Simulation summary

- gaseous SiMe3(dmp), name: (3-dimethylaminopropyl)trimethylsilane: ωB97X-D3(BJ) ZPE 7.633 eV
- gaseous NiCpF⁻, doublet, anion of: (cyclopentadienyl)fluoronickel: ωB97X-D3(BJ) ZPE 2.274 eV
- gaseous Si(OEt)⁻, triplet, anion of: ethoxosilicon: ωB97X-D3(BJ) ZPE 1.896 eV
- gaseous Cu(OH)(Me-amd)⁻, singlet, rearranged, anion of: (N,N'-dimethylacetamidinato)(hydroxo)copper: ωB97X-D3(BJ) ZPE 3.901 eV
- gaseous GeCl(OEt), name: chloro(ethoxo)germanium: ωB97X-D3(BJ) ZPE 1.968 eV
- gaseous V(NMe2)⁺, quartet, cation of: (dimethylamido)vanadium: ωB97X-D3(BJ) ZPE 2.224 eV
- gaseous FeI(CO)4⁺, singlet, cation of: tetracarbonyliodoiron: ωB97X-D3(BJ) ZPE 0.960 eV
- gaseous RhHCl2⁺, quartet, rearranged, cation of: dichlorohydridorhodium: ωB97X-D3(BJ) ZPE 0.264 eV
- gaseous YMe2⁺, singlet, cation of: dimethylyttrium: ωB97X-D3(BJ) ZPE 1.840 eV
- gaseous Ti(OMe)3⁻, singlet, anion of: trimethoxotitanium: ωB97X-D3(BJ) (remark: more diffuse functions might bind the anion more) ZPE 3.315 eV
- gaseous MoF4⁺, doublet, cation of: molybdenum tetrafluoride: ωB97X-D3(BJ) ZPE 0.257 eV, harmonic wavenumber of the lowest-frequency vibration 131 1/cm, highest harmonic frequency ω_max 850 1/cm
- gaseous WOCl, name: chlorooxotungsten: ωB97X-D3(BJ) ZPE 0.097 eV